We ran PET-OMat-S (machine-learned potential) on Pb4CdS5 (I4/m) and found that its bulk modulus is 54 GPa.

We ran PBEsol on Ba<sub>3</sub>CaS<sub>4</sub> (Cmmm) and found that its bulk modulus is 49 GPa.

We ran PET-OMAD-S (machine-learned potential) on Y<sub>6</sub>Zn<sub>5</sub>Al (Cmmm) and found that its bulk modulus is 59 GPa.

When Ta<sub>2</sub>VCr (P4/mmm) is calculated with MACE-MPA-0 (machine-learned potential), the bulk modulus is 209 GPa.

We ran r2SCAN on Cr<sub>3</sub>Co<sub>5</sub> (Cmmm) (remark: doubtful) and found that its bulk modulus is 148 GPa.

When Sb<sub>3</sub>Te<sub>2</sub> (R-3m) is calculated with PET-OMat-S (machine-learned potential) (remark: doubtful: it relaxed to a cell whose proportions differ from the given one's by over 8%), the bulk modulus is 38 GPa.

We ran MACE-MPA-0 (machine-learned potential) on Cs<sub>2</sub>ZrCl<sub>4</sub>Br<sub>2</sub> (C2/m) and found that its bulk modulus is 9 GPa.

When TaRhCoZn (F-43m) is calculated with PET-OMat-S (machine-learned potential) (remark: doubtful: the cell is unstable against strain in DFT), the bulk modulus is 197 GPa.

We ran PBEsol on KRhSe<sub>2</sub> (R3m) and found that its bulk modulus is 58 GPa.

When MgAg<sub>2</sub>TeSe<sub>4</sub> (Imma) is calculated with PET-OMat-S (machine-learned potential), the bulk modulus is 60 GPa.

We ran rVV10 on NbMoS<sub>2</sub>Se<sub>2</sub> (Cm) and found that its bulk modulus is 53 GPa.

We ran PET-OMat-S (machine-learned potential) on MoGeO<sub>4</sub> (I4<sub>1</sub>md) and found that its bulk modulus is 207 GPa.

We ran rVV10 on W<sub>2</sub>SnS<sub>5</sub>Te (Cm) and found that its bulk modulus is 30 GPa.

When Sr2CaPt7Al2 (R-3m) is calculated with PBEsol, the bulk modulus is 135 GPa.

We ran SG4 on In<sub>2</sub>Ga<sub>4</sub>PSb<sub>5</sub> (P3m1) and found that its bulk modulus is 50 GPa.

When FeCoGa (I4mm) is calculated with MACE-MPA-0 (machine-learned potential), the bulk modulus is 157 GPa.

We ran rVV10 on In<sub>2</sub>SSe<sub>2</sub> (C2/m) and found that its bulk modulus is 19 GPa.

We ran r2SCAN on CaMg<sub>3</sub>Nb<sub>2</sub>N<sub>6</sub> (P1) and found that its bulk modulus is 143 GPa.

When Ba2Cu4Zn5 (C2/m) is calculated with PBEsol, the bulk modulus is 54 GPa.

When NaAlSe2 (I-42d) is calculated with r2SCAN, the bulk modulus is 32 GPa.

When CaRh3Ge2 (P6/mmm) is calculated with r2SCAN, the bulk modulus is 151 GPa.

When GaAl<sub>4</sub>P<sub>2</sub>Sb<sub>3</sub> (Cm) is calculated with SevenNet-l3i5 (machine-learned potential), the bulk modulus is 57 GPa.

When BaSr<sub>4</sub>Au<sub>2</sub>O<sub>8</sub> (I4/mmm) is calculated with SevenNet-l3i5+D3(BJ) (machine-learned potential), the bulk modulus is 87 GPa.

We ran PET-OMat-S (machine-learned potential) on InGa5As3Sb3 (Cm) and found that its bulk modulus is 48 GPa.

We ran PET-OMat-S (machine-learned potential) on Ti2TaRu3 (Cmmm) and found that its bulk modulus is 219 GPa.

When Ag<sub>2</sub>BiO<sub>3</sub> (Pc) is calculated with PBEsol, the bulk modulus is 109 GPa.

When PbCd<sub>3</sub>SeS<sub>3</sub> (Cm) is calculated with PET-MAD-S 1.6 (machine-learned potential), the bulk modulus is 36 GPa.

When Ti4Mo3 (Cm) is calculated with PET-MAD-S 1.6 (machine-learned potential), the bulk modulus is 146 GPa.

When MgHg<sub>2</sub>Te<sub>3</sub> (Cmc2<sub>1</sub>) is calculated with MACE-MPA-0 (machine-learned potential), the bulk modulus is 34 GPa.

When Ca<sub>2</sub>AlCrF<sub>10</sub> (P-1) is calculated with SevenNet-0+D3(BJ) (machine-learned potential), the bulk modulus is 53 GPa.

When KHI<sub>2</sub> (I4/mcm) is calculated with PET-OMat-S (machine-learned potential), the bulk modulus is 9 GPa.

When NbMoSi (Pnma) is calculated with PBEsol, the bulk modulus is 229 GPa.